Calculated properties

## reaction RuCp2* → Ru(Cp)* + (Cp)* on Ru(0001) precovered with 3.8 CO per nm², A = 1.59 nm²
r²SCAN+rVV10//rev-vdW-DF2 results
remark: the same calculation in rev-vdW-DF2 missed its lab check on clean surfaces' barriers; the saddle is mainly another motion than the bond's breaking; the clean surface's value is doubtful
TS energy shift, covered minus clean surface, gas-referenced: -0.25 eV